Calculated properties

r2SCAN gives CaPbSn2O6 (P4/mmm) a conduction-band effective mass of 0.27 m₀. PBEsol gives Fe1 Ni6 Pt1 (No. 123) (+3.6% [110]/[001] shear strain) a density of electronic states g(E) within roughly 0.2 eV on either side of the Fermi level of 1.245 states/eV per atom, a spin polarisation in the vicinity of the Fermi level of -61.25 %, a largest local magnetic moment (spin contribution) of 2.807 μ_B, a strain energy of 6.154 meV/atom and a shear component of the stress tensor of 4.942 GPa. MACE-MPA-0 (machine-learned potential) gives Si8 Ti3 V1 Zr4 (No. 6) (remark: without LO-TO splitting) a maximum zone-center phonon frequency (no LO-TO splitting) of 398 cm-1. HSE06 gives half-Heusler YNiBi ((001) biaxial strain, ε = +1.5%) a theoretical minimum direct band gap of 1.172 eV. rVV10 gives B1 Co1 N2 (No. 187) (in the unit cell of FeBN2) a density of states at the Fermi level of 0.387 states/eV per atom and a Fermi velocity averaged over the Fermi surface of 5.643 10⁵ m/s. PBE predicts that C1 Hf4 S5 Zr2 (No. 8) has a volume per atom of 17 A^3/atom. PBEsol gives Hf2SnSiO8 (P-1) (-0.5% biaxial strain in the (010) plane) a strain energy of 0.780 meV/atom and an average of the two in-plane principal stresses (tension taken as positive) of -1.947 GPa. PBE gives C1 N2 Ta2 V1 (No. 38) a D_calc of 11.20 g cm⁻³, a mean nearest-neighbor separation of 2.014 Å, a lattice constant a of 2.903 Å, a lattice constant b of 9.041 Å, a cell parameter along the c axis of 5.118 Å and a V-site bond length averaged over the 3 nearest neighbours of 1.935 Å.